InP: InP with 2 C and 2 O added, and 1 In and 1 P removed, in charge state −2, structure c88443 was studied in r2SCAN, where its energy from the start equals -0.54 eV.
Within VASP (PBEsol with hybrid band edges), GaAs–GaP mixed crystal with 30% GaP and Be impurities at a density of 10^19.15 cm⁻³ (growth conditions: 1000 °C, anion share 0.3) is found to have a supersaturation of -0.402 eV.